Calculated properties

bare Mo(110), surface Mo atom (bonded to 10 Mo, and to Mo and Cl of the adsorbate; level with the adsorbate-free surface's top heavy atom; one of 3 alike) beside the adsorbed product of the step MoCl4* → MoCl3* + Cl* (earlier: MoCl5 dissociates at its bond to Cl), coverage 0.89 per nm² | PBEsol ΔSCF on r2SCAN+rVV10 geometries (remark: its lab check passed, but had no case like this; the product may have lower forms) | Mo 3d5/2 XPS peak position on a Fermi-referenced binding-energy scale calibrated with one measured line 227.76 eV | Mo 3d5/2 CLS relative to the substrate component -0.14 eV